DFT results

| Formula | Space group | Theory | ΔH_mix relative to CoPSe (P213) and CoPS (P213) [meV/atom] |
|---|---|---|---|
| Co4P4Se3S | R3 | DFT-HSE06 | 10.74 |